ZnO, +1.6% uniaxial strain along [1-100]
functional: PBE
strain energy: 1.172 meV/atom
longitudinal stress in uniaxial tension (+) or compression (−): 1.922 GPa

SnPdNi₂ (space group Fm-3m, #225)
functional: PBE
DOS near EF (about ±0.2 eV): 0.582 states/eV per atom
mean Fermi velocity ⟨vF⟩: 5.762 10⁵ m/s

In₂SbAs (space group P-4m2, #115), -1.5% uniaxial strain along [001]
functional: PBE
strain energy: 0.869 meV/atom
longitudinal stress in uniaxial tension (+) or compression (−): -0.517 GPa

Sn₂PbAu₂Li (space group R3m, #160)
functional: MACE-MPA-0 (machine-learned potential)
arithmetic mean of the Voigt and Reuss shear moduli: 13.22 GPa
polycrystalline Young's modulus (Hill): 36.30 GPa
C11: 67.01 GPa
C12: 36.91 GPa
C13: 40.11 GPa
C33: 61.10 GPa